r2SCAN ΔSCF on r2SCAN+rVV10 geometries run on clean c-TaN(100) with a distorted structure, surface Ta atom (bonded to 5 N, and to C of the adsorbate; 0.6 Å below the adsorbate-free surface's top heavy atom; one of 3 alike) beside intact adsorbed aniline, adsorption density 0.65 nm⁻² (remark: its lab check passed, but had no case like this; the thin slab distorts; the surface is metastable, as it has a lower form; the slab is probably too thin, so it may be 0.4 eV off) finished: Ta 4f7/2 core-level shift with respect to the substrate line = -0.12 eV, initial-state Ta 4f7/2 chemical shift referenced to the substrate signal = -0.23 eV, ΔBE_final(Ta 4f7/2) vs. substrate peak = 0.11 eV